DFT results

## quartz (silicon(IV) oxide) (#154), substitutional carbon impurity at the oxygen site (C_O), charge -1, spin 1/2, about C1 symmetry, nucleus: O with 2 Si at 1.60 to 1.65 Å, 2.81 Å from the atom with the most spin
r2SCAN on HSE06 geometries results
remark: in a test radical the isotropic part was over 25% off the all-electron value
isotropic hyperfine interaction with the oxygen-17 nucleus: -9.31 MHz
oxygen-17 anisotropic hyperfine constant b, defined by A∥ = a + 2b: -5.37 MHz

## β-gallia, vacant gallium site (Vac_Ga), charge 0, spin 1/2, on the Ga site with 4 O at a mean 1.84 Å, about C1 symmetry, nucleus: O with 1 O at 1.31 Å and 1 Ga at 2.20 Å, with the most spin
PBEsol on HSE06 geometries results
remark: this charge is never the stable one
isotropic hyperfine interaction with the oxygen-17 nucleus: -23.5 MHz
oxygen-17 anisotropic hyperfine constant b, defined by A∥ = a + 2b: -89.2 MHz
eQV_zz/h at the ¹⁷O nucleus: 14.7 MHz
integrated spin magnetization in the atom's Voronoi volume: 0.532 electrons

## corundum (aluminium oxide), substitutional iron impurity at the aluminum site (Fe_Al), charge +2, spin 3/2, about C3 symmetry, nucleus: O with 4 Al at 1.84 to 2.00 Å, 3.51 Å from the atom with the most spin, mean of 3 alike
DD-PBE0 on HSE06 geometries results
isotropic hyperfine interaction with the oxygen-17 nucleus: -0.66 MHz
oxygen-17 anisotropic hyperfine constant b, defined by A∥ = a + 2b: -0.43 MHz
eQV_zz/h at the ¹⁷O nucleus: 2.40 MHz
integrated spin magnetization in the atom's Voronoi volume: 0.004 electrons

## monoclinic hafnium dioxide, vacancy-vacancy pair (Vac_O–Vac_O), charge -3, spin 1/2, on the O site with 4 Hf at a mean 2.20 Å and the O site with 4 Hf at a mean 2.20 Å, about Ci symmetry, nucleus: O with 3 Hf at 1.99 to 2.38 Å, 4.67 Å from the atom with the most spin, mean of 2 alike
PBEsol on HSE06 geometries results
isotropic hyperfine interaction with the oxygen-17 nucleus: -4.16 MHz
oxygen-17 anisotropic hyperfine constant b, defined by A∥ = a + 2b: -0.41 MHz
eQV_zz/h at the ¹⁷O nucleus: -0.42 MHz
integrated spin magnetization in the atom's Voronoi volume: 0.004 electrons

## indium gallium zinc oxide (InGaZnO₄) (#10), substitutional iron impurity at the gallium site (Fe_Ga), Ga and Zn ordered in rows, charge 0, spin 5/2, about Cs symmetry, nucleus: O with 1 Ga at 1.87 Å, 2 Zn at 1.98 Å and 1 Fe at 2.17 Å, 2.17 Å from the atom with the most spin
HSE results
isotropic hyperfine interaction with the oxygen-17 nucleus: -7.42 MHz
oxygen-17 anisotropic hyperfine constant b, defined by A∥ = a + 2b: -2.79 MHz
integrated spin magnetization in the atom's Voronoi volume: 0.066 electrons
s contribution to the site's PAW-sphere spin magnetisation: 0.005 electrons
integrated p spin density inside the atomic PAW sphere: 0.054 electrons

## wurtzite zinc monoxide (#186), substitutional arsenic impurity at the oxygen site (As_O), charge +1, spin 1, about C1 symmetry, nucleus: O with 4 Zn at 1.93 to 2.00 Å, 3.26 Å from the atom with the most spin, mean of 3 alike
DD-PBE0 on HSE06 geometries results
isotropic hyperfine interaction with the oxygen-17 nucleus: -9.41 MHz
oxygen-17 anisotropic hyperfine constant b, defined by A∥ = a + 2b: -4.57 MHz
eQV_zz/h at the ¹⁷O nucleus: -1.00 MHz
integrated spin magnetization in the atom's Voronoi volume: 0.056 electrons

## zircon-type hafnium(IV) silicate, vacant silicon site (Vac_Si), charge 0, spin 1, about C1 symmetry, nucleus: O with 1 Si at 1.64 Å and 2 Hf at 2.14 to 2.24 Å, 2.67 Å from the atom with the most spin
PBEsol on HSE06 geometries results
remark: a lower, rearranged state exists; the state is in doubt
isotropic hyperfine interaction with the oxygen-17 nucleus: -2.60 MHz
oxygen-17 anisotropic hyperfine constant b, defined by A∥ = a + 2b: -2.23 MHz
eQV_zz/h at the ¹⁷O nucleus: -2.18 MHz
integrated spin magnetization in the atom's Voronoi volume: 0.024 electrons

## bixbyite In2O3 (Ia-3), C on O's site next to a vacancy of O, charge +1, spin 1/2, about C1 symmetry, nucleus: O with 4 In at 2.12 to 2.26 Å, 2.92 Å from the atom with the most spin
r2SCAN on HSE06 geometries results
remark: this charge is never the stable one; in a test radical the isotropic part was over 25% off the all-electron value
isotropic hyperfine interaction with the oxygen-17 nucleus: -27.1 MHz
oxygen-17 anisotropic hyperfine constant b, defined by A∥ = a + 2b: -9.04 MHz